Computed values

Calculations on a substitutional Al impurity at the Ga site next to an O self-interstitial in ZnGaInO4 (space group P2/m, #10) (Ga and Zn ordered in rows, charge 0, on the O site with 1 Ga at 1.94 Å and 3 In at 2.21 to 2.23 Å) with r2SCAN (remark: such values missed their lab check, which had only other elements) yield an In 3d binding energy shift relative to defect-free bulk in the initial-state approximation (single atom 3.0 Å from the defect centre) of -0.04 eV, an average change in indium 3d binding energy from its perfect-crystal value for 2 atoms 3.5 Å from the defect center (initial-state approximation) of -0.08 eV, a Ga 2p binding energy shift relative to defect-free bulk in the initial-state approximation (single atom 3.5 Å from the defect centre) of -0.11 eV and an average change in zinc 2p binding energy from its perfect-crystal value for 2 atoms 3.8 Å from the defect center (initial-state approximation) of 0.00 eV.
With r2SCAN, we obtain for a substitutional Al impurity at the In site next to a substitutional N impurity at the O site in bixbyite In2O3 (charge +1, on the In site with 6 O at 2.13 to 2.23 Å) (remark: such values missed their lab check, which had only other elements) an initial-state In 3d core-level binding energy shift relative to pristine bulk for an atom 3.0 Å from the defect center (3rd highest value among 3 inequivalent site types at that distance) of 0.13 eV, an In 3d BE shift vs. defect-free bulk in the initial-state approximation (single atom 3.0 Å from the defect centre, 2nd highest in value of 3 environments at this distance) of 0.23 eV, an initial-state ΔE_B(In 3d), defective minus perfect crystal, for a single atom 3.0 Å from the defect centre (highest signed value of 3 site types there) of 0.64 eV, an average change in indium 3d binding energy from its perfect-crystal value for 2 atoms 3.7 Å from the defect center (initial-state approximation) of 0.35 eV and an In 3d binding energy shift relative to defect-free bulk in the initial-state approximation (single atom 3.8 Å from the defect centre) of 0.66 eV.